First-principles data

r2SCAN+rVV10 run on MgTe [Fm-3m] finished: Mg-projected ⟨ω_ph⟩ = 175 1/cm, Te-projected ⟨ω_ph⟩ = 90 1/cm